Computed values

We ran optB88-vdW on rev-vdW-DF2 geometries on an ordered monolayer of the amine C6H7N (R-NH2 → RNH2*, R = phenyl) on bare CoSi2(111), ending in a Si-Co-Si trilayer (3.28 molecules per nm², 2 per cell) (remark: this kind of calculation missed its lab check; such changes were mostly too negative; noisy by about 0.05 eV; not every molecule is bonded to the surface) and found that its change in work function on coating is -1.60 eV.
We ran HSE06 on N on Si's site with added H near the interface of HfO2 on Si(001) (2.1 Å into the Si from interface 1, the upper (001) face of Si against HfO2) (remark: one site in one model; a metastable level; its depth differs with its charge; this method missed its lab check) and found that its transition level above valence band of Si (+2/+1) is 0.71 eV.
When the reaction AlH2(Me-amd)* → AlH(Me-amd)* + H* on Al/Cu-terminated η2-CuAl(001) (axes b < c < a) (Me-amd: N,N'-dimethylacetamidinate) is calculated with harmonic transition-state theory on RPBE//rev-vdW-DF2 (remark: the barrier may be too low, as DFT didn't follow the whole path), the log10 of the forward rate constant in s⁻¹ (200 °C) is 7.9, the log10 of the forward rate constant in s⁻¹ (300 °C) is 8.8, the log10 of the forward rate constant in s⁻¹ (400 °C) is 9.5, the log10 of the backward rate constant in s⁻¹ (300 °C, per site at unit coverages) is 6.0 and the log10 of the reaction probability per collision from the gas (300 °C) is -6.0.
We ran r²SCAN on Si on Ga's site next to interstitial F in wurtzite GaN (P63mc) (charge 0, Cs symmetry, atom: the defect's F, with 1 Si, 2 Ga and 6 N as neighbours) (remark: further local modes may be missing) and found that its single-atom (Einstein) wavenumber (stiffest axis, with all other atoms held) is 515 cm-1, its single-atom (Einstein) wavenumber (middle axis, with all other atoms held) is 485 cm-1 and its single-atom (Einstein) wavenumber (softest axis, with all other atoms held) is 440 cm-1.
When gaseous Se(tBu)2 (name: bis(tert-butyl)selenium) is calculated with r2SCAN-D4//ωB97X-D3(BJ) (remark: not checked against measurements; the ion is at best metastable), the adiabatic electron affinity (the anion is in loosely held pieces) is 0.02 eV and the anion vertical detachment energy (the anion is in loosely held pieces) is 1.94 eV.
We ran transition-state theory on RPBE on a single In adatom at a close-packed step of Ni(100) (remark: the same calculation in r2SCAN+rVV10 missed its lab check on barriers) and found that its rate per path of hopping on the terrace (25 °C) is 3.7e+08 s⁻¹, its rate per path of hopping on the terrace (100 °C) is 2.1e+09 s⁻¹, its rate per path of hopping on the terrace (250 °C) is 1.5e+10 s⁻¹ and its rate per path of hopping on the terrace (400 °C) is 4.3e+10 s⁻¹.
When the Sc_Hf–V_O pair in hafnium zirconium oxide (HfZrO₄) (Pc) (on the O site with 2 Hf + 1 Zr neighbours at a mean 2.11 Å, net spin 1 μB at charge +2 and 0 μB at charge +1) is calculated with r²SCAN (remark: one charge would lose its carrier to a band; such barriers missed their lab check, and real ones can be far lower), the classical capture barrier from the configuration-coordinate curves (electron capture at charge +2) is 2.40 eV.
We ran r²SCAN on a CuInP₂S₆-type monolayer of CuYP₂S₆ (relaxed from a polar start, dipole pointing up) (remark: not checked against measurements; another form is lower than the polar one) and found that its calculated band gap is 2.3 eV.
We ran transition-state theory on rev-vdW-DF2 on a single Ta adatom on bare RuAl(110) (remark: the same calculation in r2SCAN+rVV10 missed its lab check on barriers) and found that its rate per path of hopping in the easiest direction (25 °C) is 3.3e-17 s⁻¹, its rate per path of hopping in the easiest direction (100 °C) is 2.1e-11 s⁻¹, its rate per path of hopping in the easiest direction (250 °C) is 8.8e-05 s⁻¹ and its rate per path of hopping in the easiest direction (400 °C) is 0.41 s⁻¹.
We ran r2SCAN with HSE06 band edges on Pd on Ga's site in Ga3AlP4 (P-43m) (an ordered alloy, in the growth that favours it most, with chemical potentials relative to the elements of -0.74 eV for Pd and -0.68 eV for Ga) (remark: not checked against measurements) and found that its formation energy with Fermi level at valence band top (charge +1) is 1.88 eV, its formation energy with Fermi level at valence band top (charge 0) is 2.34 eV, its formation energy with Fermi level at valence band top (charge -1) is 3.43 eV, its formation energy with Fermi level at valence band top (charge -2) is 4.86 eV, its formation energy with Fermi level at valence band top (charge -3) is 7.03 eV and its formation energy with Fermi level in mid gap is 2.29 eV.
When B_Si in hafnon (HfO₄Si) (net spin 2 μB at charge +1 and 1 μB at charge 0) is calculated with DD-r2SCAN (remark: the same atoms are lower as another defect; the carrier changes its orbital on the way; such barriers missed their lab check, and real ones can be far lower), the Marcus capture barrier (hole capture at charge 0) is 0.00 eV.
We ran r2SCAN+rVV10 on the reaction Hf-O + H2 → Hf-H + H-O of one molecule with one Hf-O bond in a-HfAl₂O₅ (at one 2.11 Å bond picked as typical, with the attacked Hf bonded to 7 O, and the leaving O to 2 Al and 1 Hf at angles of 100° and 101° to the bond) (remark: a learned potential made the glass; other bonds change too; the attacked bond doesn't fully break) and found that its zero-point correction to the transition-state energy (relative to the free gas and the empty glass) is 0.19 eV and its zero-point correction to the reaction energy (from the free gas and the empty glass) is 0.27 eV.